non-crystalline In–Ga–Zn oxide with [In]:[Ga]:[Zn] = 4:1:1, Zn atom (with a share of the trapped electrons; neighbours O at 1.93, 1.94 and 2.15 Å; nearest metal In at 2.64 Å; 1.76 Å from the defect) at an O vacancy with one H 3.6 Å away (charge -1; as H on metal; the missing O was bonded to 2 In, 1 Ga and 1 Zn; the metals nearest to the vacant site are Zn at 1.8 Å, In at 1.8 Å, Zn at 2.5 Å, In at 2.7 Å and In at 3.5 Å)
functional: r2SCAN meta-GGA
remark: not checked against measurements; a learned potential made the glass; it may ionize in a larger cell; metals trap two of the electrons, and in HSE06 such forms are almost never as stable as charge +1; without the cell's charged background, about 0.2 eV higher per unit of positive charge; with the core hole its sign may differ
Zn 1s binding energy shift without final-state effects, relative to the Zn average in the defect-free film: 0.55 eV
initial-state zinc 1s core-electron binding energy minus that of the same atom without the defect: 0.20 eV

α-cristobalite SiO2(101) with 4.9 single silanols per nm², reaction OH* + aniline → NHPh* + H2O (surface group's replacement), 1.63 nm² cell
functional: HSE06-D3(BJ)//r²SCAN+rVV10
remark: not checked against measurements
activation energy (largest minimum-to-saddle rise): 1.79 eV
reverse reaction barrier, largest minimum-to-saddle-point rise: 1.11 eV

calcium on the gallium site near the Al2O3/GaN(0001) interface, 3.3 Å deep in GaN, interface 1, Ga-face (0001) GaN/Al2O3
functional: r2SCAN meta-GGA
remark: one site in one model; a metastable level in HSE06; the same calculation in HSE06 missed its lab check
E(0/-1) − E_V, with E_V of GaN: 0.33 eV

tetragonal (P42/nmc) ZrO2 with Ga on 9.38% of the cation sites and V on 9.38% of the cation sites, stress-free, one quasi-random Zr26Ga3V3O64 cell
functional: HSE06 hybrid DFT
remark: the same calculation in r2SCAN+rVV10 missed its lab check; the tetragonal cell is distorted, and is tetragonal only on average; functionals disagree widely
tr(ε^S)/3 (static, relative): 28.7
smallest principal component of the clamped static dielectric tensor: 18.2
intermediate principal component of the static permittivity tensor (clamped): 29.3
largest principal static relative permittivity ε^S: 38.5

the reaction CH3OH* → CH2OH* + H* on Ir(211) precovered with 1.6 (Cp) per nm², 1.82 nm² cell
functional: harmonic transition-state theory on rev-vdW-DF2
remark: this method missed its lab check on clean surfaces' barriers
base-10 logarithm of the forward reaction rate constant in s⁻¹ at 200 °C: 8.9
base-10 logarithm of the forward reaction rate constant in s⁻¹ at 300 °C: 9.6
base-10 logarithm of the forward reaction rate constant in s⁻¹ at 400 °C: 10.1
log10 of the reverse reaction rate per site in s⁻¹ at unit coverages and 300 °C: 2.8
log10 of the reactive sticking coefficient at 300 °C, neglecting site blocking by the layer: -0.5

non-crystalline In–Ga–Zn oxide with [In]:[Ga]:[Zn] = 2:3:1, Ga atom (neighbours O at 1.80, 1.85, 1.85 and 1.86 Å; nearest metal In at 2.98 Å; 3.42 Å from the defect) at an O vacancy (charge +2; the missing O was bonded to 2 Ga and 1 Zn; nearest metals Ga at 1.7 Å, Ga at 2.3 Å, Zn at 2.5 Å, Ga at 3.4 Å and Zn at 3.7 Å)
functional: r2SCAN meta-GGA
remark: such values missed their lab check; a learned potential made the glass; includes a lasting rearrangement of the glass
C_Q(⁷¹Ga): -13.1 MHz
η_Q: 0.43

hydroxylated monoclinic ZrO2(-111), with 4.5 bridging OH per nm², surface O atom (bonded to H and Zr, and to Ga of the adsorbate; accepting an H bond from O; 0.4 Å above the adsorbate-free surface's top heavy atom) beside intact adsorbed GaMe3, coverage 0.75 per nm²
functional: r²SCAN+rVV10
remark: a bond of the surface opens
d_O-H: 0.96 Å
d_O-Zr: 2.14 Å
O–Ga(ads) bond length: 2.04 Å
H···A contact length of the accepted hydrogen bond (D = O): 2.24 Å

non-crystalline In–Ga–Zn oxide with [In]:[Ga]:[Zn] = 3:2:1, Zn atom (bonded to 6 O; to 5 O without the defect; 2.61 Å from the defect) at interstitial H (charge -1; as a hydroxyl; nearest metals Zn at 2.4 Å, Zn at 2.6 Å, Ga at 2.7 Å, In at 2.7 Å and In at 3.0 Å)
functional: r2SCAN meta-GGA
remark: not checked against measurements; a learned potential made the glass; metals trap two of the electrons, and in HSE06 such forms are almost never as stable as charge +1; includes a lasting rearrangement of the glass; without the cell's charged background, about 0.2 eV higher per unit of positive charge; with the core hole its sign may differ
Zn 1s binding energy shift without final-state effects, relative to the Zn average in the defect-free film: -0.69 eV
initial-state zinc 1s core-electron binding energy minus that of the same atom without the defect: -0.60 eV

amorphous HfO2 with 6.7 OH per nm², surface O atom (bonded to 2 Hf, and to Ta of the adsorbate; 1.0 Å below the adsorbate-free surface's top heavy atom) beside the adsorbed product of the step O-H* + Ta(NtBu)(NEt2)3 → O-Ta(NtBu)(NEt2)2* + HNEt2, coverage 0.84 per nm²
functional: r²SCAN ΔSCF on r²SCAN+rVV10 geometries
remark: its lab check passed, but had no case like this; one small patch, and a learned potential made the glass; the product may have lower forms
O 1s core ionization energy (relative to the vacuum level of the surface with no adsorbate, calibrated using one experimental peak): 534.59 eV
ΔBE(O 1s) vs. the substrate peak: 0.24 eV
initial-state contribution to the substrate-referenced oxygen 1s binding-energy shift: 0.14 eV
final-state contribution to the O 1s core-level shift relative to the substrate peak: 0.10 eV

amorphous In-Zn-O with In:Zn = 1:3, O atom (bonded to 3 In and 1 Zn; 3.08 Å from the defect) at an O vacancy holding two H (charge 0; as two H on metals; the missing O was bonded to 3 In and 1 Zn; nearest metals In at 1.7 Å, Zn at 2.3 Å, In at 2.4 Å, In at 2.7 Å and In at 3.6 Å)
functional: HSE06 on r²SCAN geometries
remark: such values missed their lab check; a learned potential made the glass
¹⁷O quadrupole coupling constant (C_Q): -1.95 MHz

Al(CH3)3 adsorbed on the Al-terminated Al3Ta(110) surface pre-covered by 7.2 Br nm⁻², supercell area of 1.4 nm²
functional: RPBE//rev-vdW-DF2
remark: the same calculation in rev-vdW-DF2 missed its lab check on clean surfaces; the surface itself rearranges; the layer rearranges into a lower form than its reference; the layer has a lower arrangement that the search missed; may include a further rebuilding of the surface
adsorption energy, with more negative values meaning stronger binding: 0.36 eV

gas-phase dissociative electron attachment e⁻ + MoCl5(OSiMe3) → MoCl4(OSiMe3)⁻ + Cl
functional: PBE0-D3(BJ)//ωB97X-D3(BJ)
remark: not checked against measurements
0 K thermochemical limit for the reaction: -2.09 eV

16-formula-unit rock-salt MgO supercell with 2 B_Mg and 1 V_Mg, lowest arrangement found, stress-free, space group Fmm2, pseudocubic axes a ≤ b ≤ c
functional: DFT (PBEsol)
remark: not checked against measurements; includes local shifts around the defects
avg. Mg polar shift ∥ a: 0.000 Å
mean Mg polar displacement ⟨u_b⟩: 0.000 Å
site-averaged Mg polar displacement δ_c: 0.117 Å
ionic polarization calculated from formal charges: 32.5 μC cm⁻²

reaction Rh(hfac)(CO)2* → Rh(CO)2* + hfac* on Rh(111) precovered with 5.7 NH per nm², 1.57 nm² cell, hfac: hexafluoroacetylacetonate
functional: RPBE//rev-vdW-DF2
remark: the barrier may be too high, as the path starts above the reactants' lowest state
activation energy (E_a) relative to the adsorbed reactant state: 3.01 eV
apparent activation energy relative to the gas-phase reactant: 2.56 eV
E_TS(covered) − E_TS(clean), both relative to the gas phase: 2.08 eV

one Ir adatom on adsorbate-free wurtzite ZnO(10-10)
functional: DFT (PBEsol)
remark: the same calculation in r2SCAN+rVV10 missed its lab check on barriers; the adatom is metastable, as it's lower once it enters or rearranges the surface; it may sink or react before it hops; assumes that the spin changes freely along the path
minimum activation energy for surface diffusion by hopping: 0.756 eV
hopping diffusion barrier along the second easiest direction: 2.110 eV

diamond cubic Si [Fd-3m], S on Si's site next to Sb on Si's site, net spin 0 μB at charge +1 and 1 μB at charge 0
functional: DD-r²SCAN
remark: it has rearranged away from the named sites
configuration-coordinate difference ΔQ between the q = +1 and q = 0 equilibrium geometries: 0.58 amu^½ Å
ΔR_max between charge states +1 and 0: 0.06 Å

the reaction HF* → F* + H* on Ru/Si-terminated CsCl-type RuSi(110) precovered with 10.3 F per nm², 0.97 nm² cell
functional: harmonic transition-state theory on r²SCAN+rVV10//rev-vdW-DF2
remark: the same calculation in rev-vdW-DF2 missed its lab check on clean surfaces' barriers; the layer has a lower arrangement that the search missed; the barrier may be too high, as the path starts above the reactants' lowest state; the surface itself rearranges; counts from the reactant's rearranged layer; the top may be too high, as its layer is in a higher form than the reactant's; the search may have missed a lower arrangement of the layer; may include a further rebuilding of the surface; the layer is metastable; a lower path, on which other bonds change too, may exist
log10 of the reactive sticking coefficient at 300 °C, neglecting site blocking by the layer: -16.4

corundum (Al2O3), Ca_Al–Zr_Al, defect charge +1, electron spin 1/2, point symmetry ~C1
functional: r²SCAN on HSE06 geometries
sum of Al atomic spin populations: -0.02 electrons
sum of Ca atomic spin populations: 0.02 electrons
sum of O atomic spin populations: 1.00 electrons
sum of Zr atomic spin populations: 0.00 electrons

amorphous In-Ga-Zn oxide (In:Ga:Zn = 5:1:3), O atom (neighbours Zn at 1.95 Å (which has 4 O), In at 2.10 Å (5 O), In at 2.20 Å (5 O), In at 2.37 Å (6 O); 1.8 Å from the defect) at an O vacancy (charge +2; the missing O was bonded to 2 In and 2 Zn; nearest metals Zn at 1.8 Å, Zn at 2.0 Å, In at 2.4 Å, In at 2.4 Å and Ga at 3.1 Å), 1 eV broadening, energy scale calibrated to ZnO's measured peak
functional: r²SCAN with half a core hole
remark: not checked against measurements; a learned potential made the glass; includes a lasting rearrangement of the glass
X-ray absorption cross-section σ at O K-edge peak 1 of 3: 0.97 Mb
O K-edge XAS peak cross-section (peak 2 of 3): 1.12 Mb
σ_peak (O K-edge XAS, peak 3 of 3): 0.48 Mb

gaseous AlHEt2, name: diethylhydridoaluminium
functional: binary-encounter-Bethe (BEB) theory on G0W0 levels//ωB97X-D3(BJ)
remark: this method missed its lab check
total electron-impact ionization cross section at the peak: 16.2 Å²

O-precovered Ru(0001) (5.9 O per nm²) with adsorbed CH3, supercell area of 1.02 nm²
functional: optB88-vdW//rev-vdW-DF2
remark: the same calculation in rev-vdW-DF2 missed its lab check on clean surfaces
adsorption energy, with more negative values meaning stronger binding: -2.00 eV
weakening of adsorption relative to the clean surface (positive if weaker): 0.33 eV

ordered Hf0.5Zr0.5O2 [No. 7], Ag_Hf, spin magnetic moments of 1 and 0 μB in charge states -2 and -3, respectively
functional: DD-r²SCAN
remark: such values missed their lab check
Franck–Condon relaxation energy in charge state -2 after a vertical transition from charge state -3: 1.07 eV
Huang–Rhys factor S for relaxation in charge state -2 from the geometry of charge state -3: 22
ħΩ (charge -2, -2/-3 configuration coordinate): 42 meV
Franck–Condon relaxation energy in charge state -3 after a vertical transition from charge state -2: 1.13 eV
Huang–Rhys factor S for relaxation in charge state -3 from the geometry of charge state -2: 25
ħΩ (charge -3, -2/-3 configuration coordinate): 40 meV

gas-phase reaction SiCl3(CH2CH2CH3) + SiF(OSiH3)3 → SiFCl2(CH2CH2CH3) + SiCl(OSiH3)3, second reactant: a molecular model of a fluoride; surface modeled: silica
functional: ωB97X-D3(BJ)
entropy change of the reaction at 298 K and 1 bar: 15.9 J/(mol K)

non-crystalline In–Ga–Zn oxide with [In]:[Ga]:[Zn] = 2:1:2, O atom (bonded to 1 Ga and 2 Zn; to 1 Ga and 3 Zn without the defect; 2.51 Å from the defect) at an O vacancy (charge +2; the missing O was bonded to 1 In, 1 Ga and 1 Zn; nearest metals Zn at 2.7 Å, Zn at 2.7 Å, Ga at 2.8 Å, In at 3.1 Å and Ga at 3.6 Å)
functional: r2SCAN meta-GGA
remark: such values missed their lab check; a learned potential made the glass; includes a lasting rearrangement of the glass; the sign means little, as η is near 1
¹⁷O quadrupole coupling constant (C_Q): 5.15 MHz
η_Q: 0.91